InGaZnO4 (#10), V_O-V_Ga complex, Ga and Zn ordered in rows, charge -1, on the O site with 2 Ga at 1.88 to 2.15 Å and 2 Zn at 1.97 Å, atom: O with 1 Ga at 1.79 Å and 2 Zn at 1.88 to 2.02 Å, 2.2 Å from the defect by HSE06 ΔSCF on r2SCAN geometries (remark: such values missed their lab check) => oxygen 1s core-electron binding energy minus its value at the same site in the defect-free lattice -1.71 eV, O 1s core-level shift with respect to the site-averaged pristine bulk value -1.44 eV
Ru(0001)-(2×2) with 0.25 ML of O in hcp sites, O atom (bonded to H and C, and to Ru of the surface; donating an H bond to O) of intact adsorbed EtOH, adsorbate coverage of 0.99 per nm² by r2SCAN ΔSCF on r2SCAN+rVV10 geometries (remark: not checked against measurements) => core-level O 1s binding-energy shift (relative to O bonded to H and C in gaseous EtOH, after adding the adsorbate-free surface's work function) -0.48 eV, initial-state part of the O 1s shift (relative to O bonded to H and C in gaseous EtOH, after adding the adsorbate-free surface's work function) 2.51 eV, final-state (screening) part of the O 1s shift (relative to O bonded to H and C in gaseous EtOH, after adding the adsorbate-free surface's work function) -2.99 eV
amorphous phase of In-Ga-Zn-O with 5:1:6 cation stoichiometry, O atom (neighbours Zn at 1.98 Å (which has 4 O), In at 2.07 Å (4 O), Zn at 2.09 Å (4 O), Zn at 2.13 Å (4 O); 2.54 Å from the defect) at an O vacancy (charge +2; the missing O was bonded to 2 In and 2 Zn; nearest metals In at 2.5 Å, Zn at 2.6 Å, Zn at 2.6 Å, Zn at 2.6 Å and In at 2.7 Å) by r2SCAN ΔSCF (remark: not checked against measurements; a learned potential made the glass; without the cell's charged background, about 0.2 eV higher per unit of positive charge) => O 1s chemical shift in binding energy, referenced to the average of all O sites in the defect-free film 0.69 eV
α-cristobalite SiO2(101) slab with single (Q3) silanols at a coverage of 4.9 nm⁻², O atom (in C6H20HfN3O3Sn; bonded to H and Hf; one of 2 alike) of the adsorbed product of the step Hf-O-H* + Sn(NMe2)4 → Hf-O-Sn(NMe2)3* + HNMe2 (earlier: HfCl4 binds at O-H and loses Cl as HCl, then H2O replaces the grafted group's Cl with OH, releasing HCl (three times)), adsorbate coverage of 0.61 per nm² by PBEsol ΔSCF on r2SCAN+rVV10 geometries (remark: not checked against measurements; the product may have lower forms) => O 1s CLS relative to O coordinated to 2 H in an isolated H2O molecule -2.47 eV
diamond-cubic Ge (Fd-3m), interstitial F next to interstitial O, at the measured lattice, charge -1, atom: O with 2 Ge at 1.79 to 1.80 Å, part of the defect by PBEsol ΔSCF on r2SCAN geometries (remark: such values missed their lab check; one k-point can split like atoms by about 0.3 eV) => ΔEB(O 1s) relative to O_i (q = 0) -0.29 eV
Si2N2O (#36), Bi_Si defect, charge +1, atom: O with 1 Si at 1.66 Å and 1 Bi at 1.99 Å, 2.0 Å from the defect by r2SCAN ΔSCF (remark: such values missed their lab check; less sure, as charge may have moved towards the hole) => O 1s core-level shift relative to the perfect crystal 0.29 eV, ΔEB(O 1s) due to final-state effects (vs. the pristine host) -1.28 eV
amorphous indium-gallium oxide (1:2 In:Ga), O atom (of a hydroxyl; neighbours Ga at 1.95 Å (which has 5 O), In at 2.29 Å (5 O); H at 0.972 Å; 0.97 Å from the defect) at interstitial H (charge -1; as a hydroxyl; nearest metals Ga at 2.4 Å, In at 2.5 Å, In at 2.8 Å, Ga at 2.9 Å and Ga at 3.0 Å) by r2SCAN ΔSCF (remark: a learned potential made the glass; it may ionize in a larger cell; metals trap two of the electrons, and in HSE06 such forms are almost never as stable as charge +1; without the cell's charged background, about 0.2 eV higher per unit of positive charge) => O 1s chemical shift in binding energy, referenced to the average of all O sites in the defect-free film 1.15 eV
bilayer of a-HfO2 on top of a-InGaZn4O7, O atom (bonded to 3 Zn at 1.96 to 2.09 Å and 1 Hf at 2.21 Å; 1.5 Å into the amorphous InGaZn4O7 from the interface) in a stack by PBEsol ΔSCF on HSE06 geometries (remark: atoms' shifts narrowly missed their lab check; one small model of the interface) => EB − ⟨EB⟩ for O 1s (average taken inside the amorphous InGaZn4O7) -0.54 eV, initial-state (IS) term of the O 1s core-level shift (CLS) with the mean line inside the amorphous InGaZn4O7 taken as zero -0.66 eV, final-state term of ΔEB(O 1s) relative to the mean line inside the a-InGaZn4O7 0.12 eV
HfO2/SiO2 (both amorphous) between (001)-oriented TiN electrodes with O added at an areal density of 1.7 nm⁻², O atom (bonded to 3 Hf at 2.01 to 2.36 Å; 2.8 Å from the defect's centre; 4.3 Å into the amorphous HfO2 from the electrode's outer plane) at C on O's site (2.1 Å into the amorphous HfO2 from the electrode's outer plane) in a stack by LAK ΔSCF on r2SCAN geometries (remark: atoms' shifts narrowly missed their lab check; one small model of the interface; includes a wider rearrangement of the stack; the shift's zero is unsure by a few tenths of an eV) => shift in the oxygen 1s core-electron binding energy from its mean between 3 and 5.5 Å from the metal in defect-free amorphous HfO2 -0.30 eV
metal-insulator-metal stack (amorphous HfO2, TiN(001) electrodes, O excess of 5.2 atoms/nm²), O atom (bonded to 1 H at 0.97 Å, 1 Ti at 2.20 Å and 2 Hf at 2.33 to 2.35 Å; bonded to the added H; 2.1 Å into the amorphous HfO2 from the electrode's outer plane) at H on O's site (2.6 Å into the amorphous HfO2 from the electrode's outer plane) in a stack by PBEsol ΔSCF on r2SCAN geometries (remark: atoms' shifts narrowly missed their lab check; one small model of the interface; the stack has a lower, rebuilt form; atoms move off their sites) => ΔEB(O 1s) relative to the same atom in the defect-free system 2.00 eV, contribution of initial-state effects to the oxygen 1s XPS shift compared with the same atom without the defect 0.94 eV, final-state contribution to the O 1s core-level shift relative to the same atom without the defect 1.06 eV
ordered Hf0.5Zr0.5O2 (#7), N_i defect, polar orthorhombic phase, Hf and Zr in alternate (001) planes, charge +3, atom: O with 1 N at 1.43 Å, 2 Hf at 2.17 to 2.61 Å and 1 Zr at 2.39 Å, 1.4 Å from the defect by PBEsol ΔSCF on r2SCAN geometries (remark: such values missed their lab check) => oxygen 1s core-electron binding energy minus its value at the same site in the defect-free lattice 3.39 eV, O 1s core-level shift with respect to the site-averaged pristine bulk value 3.17 eV
Ru(0001)/amorphous Al2O3/Ru(0001) stack, O atom (bonded to 2 Al at 1.74 to 1.79 Å and 1 Ru at 2.11 Å; 2.1 Å into the amorphous Al2O3 from the electrode's outer plane) in a stack by LAK ΔSCF on r2SCAN geometries (remark: atoms' shifts narrowly missed their lab check; one small model of the interface; the stack has a lower, rebuilt form; the shift's zero is unsure by a few tenths of an eV) => O 1s XPS chemical shift referenced to the average binding energy of amorphous Al2O3 sites 3 to 5.5 Å from the metal -0.94 eV
amorphous indium-zinc oxide (1:5 In:Zn), O atom (neighbours Zn at 1.93 Å (which has 4 O), Zn at 1.95 Å (3 O), In at 2.01 Å (5 O); 2.89 Å from the defect) at an O vacancy holding one H (charge +1; as H on metal; the missing O was bonded to 4 Zn; nearest metals Zn at 1.8 Å, Zn at 1.8 Å, Zn at 2.4 Å, Zn at 2.9 Å and Zn at 3.1 Å) by HSE06 ΔSCF on r2SCAN geometries (remark: not checked against measurements; a learned potential made the glass; without the cell's charged background, about 0.2 eV higher per unit of positive charge) => O 1s chemical shift in binding energy, referenced to the average of all O sites in the defect-free film -0.88 eV
amorphous indium-gallium oxide (3:1 In:Ga), O atom (of a hydroxyl; neighbours In at 2.14 Å (which has 6 O), In at 2.31 Å (6 O); H at 0.968 Å; 0.97 Å from the defect) at interstitial H (charge -1; as a hydroxyl; nearest metals In at 2.6 Å, Ga at 2.8 Å, Ga at 2.8 Å, In at 2.9 Å and Ga at 3.0 Å) by HSE06 ΔSCF on r2SCAN geometries (remark: a learned potential made the glass; it may ionize in a larger cell; metals trap two of the electrons, and in HSE06 such forms are almost never as stable as charge +1; without the cell's charged background, about 0.2 eV higher per unit of positive charge) => O 1s chemical shift in binding energy, referenced to the average of all O sites in the defect-free film 1.05 eV
Al2O3 on (0001)-oriented Al0.25Ga0.75N, O atom (bonded to 3 Al at 1.78 to 1.86 Å; 5.3 Å from the defect's centre; 3.4 Å into the amorphous Al2O3 from the interface at the Ga face (0001) of Al0.25Ga0.75N) at an O vacancy (charge 0; 4.8 Å into the amorphous Al2O3 from the interface at the Ga face (0001) of Al0.25Ga0.75N) in a stack by PBEsol ΔSCF on HSE06 geometries (remark: atoms' shifts narrowly missed their lab check; one small model of the interface; the glass has partly ordered; atoms move off their sites) => ΔEB(O 1s) relative to the same atom in the defect-free system 0.16 eV, contribution of initial-state effects to the oxygen 1s XPS shift compared with the same atom without the defect 0.06 eV, final-state contribution to the O 1s core-level shift relative to the same atom without the defect 0.10 eV
amorphous phase of In-Ga-Zn-O with 2:3:1 cation stoichiometry, O atom (neighbours Ga at 1.90 Å (which has 3 O), Zn at 1.94 Å (4 O), In at 2.13 Å (5 O); 1.94 Å from the defect) at an O vacancy (charge 0; the missing O was bonded to 2 In, 1 Ga and 1 Zn; nearest metals Ga at 1.6 Å, In at 1.7 Å, Zn at 2.1 Å, In at 2.5 Å and In at 3.5 Å) by HSE06 ΔSCF on r2SCAN geometries (remark: not checked against measurements; a learned potential made the glass) => O 1s chemical shift in binding energy, referenced to the average of all O sites in the defect-free film -0.40 eV
amorphous Al2O3 on amorphous SiO2, O atom (bonded to 2 Si at 1.61 to 1.62 Å with an angle of 150°; 2.3 Å from the defect's centre; 6.5 Å into the amorphous SiO2 from the interface) at an O vacancy (charge +1; spin moment 1 μB; 5.9 Å into the amorphous SiO2 from the interface) in a stack by PBEsol ΔSCF on HSE06 geometries (remark: atoms' shifts narrowly missed their lab check; one small model of the interface; the mean of any spin-split line; includes this model's interface dipole) => O 1s XPS peak shift toward higher binding energy from the average position inside the amorphous Al2O3 before the defect is introduced 1.39 eV
HfO2/SiO2 doped with Al on (001)-oriented Si, O atom (bonded to 1 Al at 1.80 Å and 2 Hf at 2.10 to 2.13 Å; 2.5 Å into the amorphous HfO2 from the SiO2/HfO2 interface nearest the channel's lower face) in a stack by PBEsol ΔSCF on HSE06 geometries (remark: atoms' shifts narrowly missed their lab check; one small model of the interface; a final state kept from drawing electrons into an empty level; includes this model's interface dipole) => O 1s photoelectron peak shift in binding energy, zeroed at the mean line within the amorphous SiO2 film on the channel's upper side -0.20 eV, initial-state O 1s CLS vs. the mean line inside a-SiO2 on the upper channel face 0.83 eV, core-hole relaxation part of the O 1s chemical shift with respect to the interior average of the amorphous SiO2 on the channel's upper surface -1.03 eV
metal-insulator-metal stack (amorphous HfO2, TaN(001) electrodes, O excess of 4.8 atoms/nm²), O atom (bonded to 1 Ta at 1.88 Å and 1 Hf at 2.04 Å with an angle of 109°; 1.8 Å into the amorphous HfO2 from the electrode's outer plane) in a stack by PBEsol ΔSCF on r2SCAN geometries (remark: atoms' shifts narrowly missed their lab check; one small model of the interface; the stack has a lower, rebuilt form; the shift's zero is unsure by a few tenths of an eV) => O 1s XPS chemical shift referenced to the average binding energy of amorphous HfO2 sites 3 to 5.5 Å from the metal -1.03 eV, initial-state contribution to the O 1s core-level shift relative to the mean line in the amorphous HfO2 at 3 to 5.5 Å from the metal -0.47 eV, final-state contribution to the O 1s core-level shift relative to the mean line in amorphous HfO2 3 to 5.5 Å from the metal -0.56 eV
β-Ga2O3 (C2/m), Si on Ga's site, charge +1, on the Ga site with 4 O at 1.84 to 1.87 Å, atom: O with 1 Si at 1.65 Å and 2 Ga at 1.89 to 2.07 Å, 1.7 Å from the defect by HSE06 ΔSCF on r2SCAN geometries (remark: such values missed their lab check) => oxygen 1s core-electron binding energy minus its value at the same site in the defect-free lattice 1.15 eV, O 1s core-level shift with respect to the site-averaged pristine bulk value 1.28 eV
clean Mo(110) surface, O atom (bonded to H and C, and to Mo of the surface) of intact adsorbed HCOOH, adsorbate coverage of 0.89 per nm² by r2SCAN ΔSCF on r2SCAN+rVV10 geometries (remark: not checked against measurements) => O 1s CLS with the bare substrate's work function added, vs. gaseous HCOOH (O site bonded to H and C) -2.94 eV, initial-state part of the O 1s shift (relative to O bonded to H and C in gaseous HCOOH, after adding the adsorbate-free surface's work function) 0.59 eV, final-state (screening) part of the O 1s shift (relative to O bonded to H and C in gaseous HCOOH, after adding the adsorbate-free surface's work function) -3.53 eV
clean Si-Co-Si trilayer-terminated CoSi2(111), O atom (bonded to C and Si, and to Si of the surface; one of 3 alike) of intact adsorbed Si(OEt)4, adsorbate coverage of 0.91 per nm² by RPBE ΔSCF on r2SCAN+rVV10 geometries (remark: not checked against measurements) => core-level O 1s binding-energy shift (relative to O bonded to C and Si in gaseous Si(OEt)4, after adding the adsorbate-free surface's work function) 0.23 eV
SiO2 on 4H-SiC(11-20), O atom (bonded to 2 Si at 1.62 to 1.64 Å with an angle of 132°; 4.3 Å from the defect's centre; 5.4 Å into the amorphous SiO2 from the interface) at an O vacancy (charge +2; 4.0 Å into the amorphous SiO2 from the interface) in a stack by r2SCAN ΔSCF on HSE06 geometries (remark: atoms' shifts narrowly missed their lab check; one small model of the interface; not converged with the cell's size) => O 1s XPS peak shift toward higher binding energy from the average position inside the amorphous SiO2 before the defect is introduced 1.01 eV
amorphous phase of In-Ga-Zn-O with 10:1:1 cation stoichiometry, O atom (neighbours In at 2.08 Å (which has 6 O), In at 2.12 Å (5 O), In at 2.17 Å (5 O)), melt-quench model no. 4, without defects by r2SCAN ΔSCF (remark: not checked against measurements; a learned potential made the glass) => O 1s chemical shift in binding energy, referenced to the average of all O sites in the defect-free film -0.51 eV